Crystal	Space group	Case	Functional	Remark	Result	expt.
Ni1 O9 Ti3 Zn2	P-3, trigonal	-	r2SCAN meta-GGA	-	energy of formation -2.60 eV per atom	-
Bi4 Cu2 Te1	C2/m, monoclinic	-	r²SCAN+rVV10	-	volume 28.6 Å³ per atom	-
Fe2 Ni1 Pd1(111) slab	P4/mmm, tetragonal	-	r2SCAN meta-GGA	-	work function 4.76 eV	-
Ag1 In1 K2 Sb2	Ibam, orthorhombic	-	r²SCAN+rVV10	-	energy of formation -0.44 eV per atom	-
LiZr4N5	I4/m	-	r²SCAN, from the optical spectrum	-	plasma energy of the free electrons 5.01 eV	-
Ag2 Li1 Rb3 Si3 Te9	P213, cubic	-	HSE06 hybrid DFT	-	theoretical least direct gap 2.24 eV	-
Mg1 Ru1 S4 Ti1	Imma, orthorhombic	-	r2SCAN meta-GGA	-	largest atomic moment 0.28 μB; magnetisation 0.00 T; size of the spin polarisation at Fermi level 74 %	-
Hf1 O1 Ti1(201) slab	Cmmm, orthorhombic	-	r2SCAN meta-GGA	-	surface energy 1.74 J/m²	-
Ce1 O4 Th1	R-3m, rhombohedral	-	HSE06 hybrid DFT	-	theoretical band gap 3.64 eV	-
AuS	C2/m	-	r2SCAN meta-GGA	-	shear modulus 10 GPa; Young's modulus 27 GPa	-
cupric oxide	Pbam, orthorhombic	temperature: 300	r²SCAN+U	-	share of the heat-carrying phonons' scattering that is by four-phonon collisions at 300 K by the Boltzmann equation in r2SCAN+U 4.9 %; free path beyond which half of the heat is carried at 300 K by the Boltzmann equation in r2SCAN+U 72.1 nm	-
BaMgPdPtO6	P-31m	-	r2SCAN meta-GGA	-	bulk modulus 97 GPa	-
Fe1 O2 Tl1	P212121, orthorhombic	-	r²SCAN+U	-	energy of formation -1.33 eV per atom	-
Li1 Se2 Ta1	R3m, rhombohedral	temperature: 300, mass of: Li, mass: 1.0	Boltzmann equation in r²SCAN+rVV10, with Li's mass set to 1	-	share of the lattice thermal conductivity that is tunnelling between modes at 300 K by the Boltzmann equation in r2SCAN, with one element's mass changed 0.35 %; share of the heat-carrying phonons' scattering that is by four-phonon collisions at 300 K by the Boltzmann equation in r2SCAN, with one element's mass changed 5.7 %; free path beyond which half of the heat is carried at 300 K by the Boltzmann equation in r2SCAN, with one element's mass changed 69.6 nm; lattice thermal conductivity along a at 300 K by the Boltzmann equation in r2SCAN, with one element's mass changed 17.46 W/(m K); lattice thermal conductivity along b at 300 K by the Boltzmann equation in r2SCAN, with one element's mass changed 17.46 W/(m K); lattice thermal conductivity along c at 300 K by the Boltzmann equation in r2SCAN, with one element's mass changed 4.64 W/(m K)	-
Ge1 Sn1 Te2	Cm, monoclinic	temperature: 900, bands: hse06, carriers: electrons, doping: 19	AMSET without the carriers' screening of phonons (r²SCAN's bands fitted to HSE06's, with spin-orbit coupling)	-	share of polar phonons in the pure crystal's scattering of electrons at 900 K 70 %; rate at which polar phonons scatter electrons in the pure crystal at 900 K 57.1 per ps; conductivity with 10¹⁹ electrons per cm³ at 900 K by AMSET 166 S/cm; Seebeck coefficient with 10¹⁹ electrons per cm³ at 900 K by AMSET -346 μV/K	-
Ge1 Na1 O4 Rh1	Pmmn, orthorhombic	-	r2SCAN meta-GGA	-	lattice thermal conductivity in its best direction at 300 K by the Boltzmann equation in r2SCAN 15.56 W/(m K)	-
CsPt4HgAs	Cmmm	-	r2SCAN meta-GGA	the magnetic order is undecided	net moment 0.03 μB per atom	-
Mo2NH2	Fdd2	-	r2SCAN meta-GGA	-	net moment 0.00 μB per atom	-
RbCdAlTe3	C2/c	temperature: 300	Boltzmann equation in PET-MAD, on a structure that the potential relaxed and DFT didn't	-	share of the lattice thermal conductivity that is tunnelling between modes at 300 K by the Boltzmann equation in a learned potential 47.55 %; share of the heat-carrying phonons' scattering that is by four-phonon collisions at 300 K by the Boltzmann equation in a learned potential 17.9 %; free path beyond which half of the heat is carried at 300 K by the Boltzmann equation in a learned potential 2.1 nm; lattice thermal conductivity along a at 300 K by the Boltzmann equation in a learned potential 0.37 W/(m K); lattice thermal conductivity along b at 300 K by the Boltzmann equation in a learned potential 0.36 W/(m K); lattice thermal conductivity along c at 300 K by the Boltzmann equation in a learned potential 0.17 W/(m K)	-
chalcopyrite cadmium silicon arsenide	-	-	HSE06 with spin-orbit coupling where it matters, over all directions	-	mean electron mass 0.09 electron masses	-
silicon telluride	C2, monoclinic	-	HSE06+D3	-	energy of formation -0.05 eV per atom	Si2Te3 (P-31c): formation enthalpy -18.6 kcal/mol (298 K)
Ga4Si	I4/m	-	r²SCAN, from the Fermi surface	-	mean plasma frequency 11.04 eV	-
Co1 O2 Zn1	Pmc21, orthorhombic	-	r²SCAN+U	-	shear modulus 38.2 GPa; Young's modulus 106 GPa	-
Ge1 N4 Sn1 Zn2	I-42m, tetragonal	-	HSE06 hybrid DFT	-	theoretical least direct gap 1.78 eV	-